Simulation summary

When La2Cu2O2SeS [#99] is calculated with r²SCAN, the closest La–O contact distance is 2.37 Å, the closest Cu–S contact distance is 2.38 Å and the closest Cu–Se contact distance is 2.53 Å. We ran r²SCAN on Pb3Ga3SbSi2O14 [#150] and found that its closest Si–O contact distance is 1.60 Å, its closest Ga–O contact distance is 1.84 Å, its closest Sb–O contact distance is 1.98 Å and its closest Pb–O contact distance is 2.50 Å. We ran r²SCAN on Ag3AsO4 [R3c] and found that its closest As–O contact distance is 1.69 Å and its closest Ag–O contact distance is 2.27 Å. We ran r²SCAN+rVV10 on ErSeI [#59] and found that its closest Er–Se contact distance is 2.80 Å and its closest Er–I contact distance is 3.00 Å. We ran r²SCAN on NiTi2S4 [#12] and found that its closest Ni–S contact distance is 2.36 Å and its closest Ti–S contact distance is 2.41 Å. We ran r²SCAN+U on cubic double perovskite Sr2CrNbO6 and found that its closest Cr–O contact distance is 1.97 Å, its closest Nb–O contact distance is 1.98 Å and its closest Sr–O contact distance is 2.79 Å. We ran r²SCAN on SnWO4 [#198] and found that its closest W–O contact distance is 1.76 Å and its closest Sn–O contact distance is 2.18 Å. We ran r²SCAN on TlAs2O6 [#162] and found that its closest As–O contact distance is 1.80 Å and its closest Tl–O contact distance is 2.28 Å.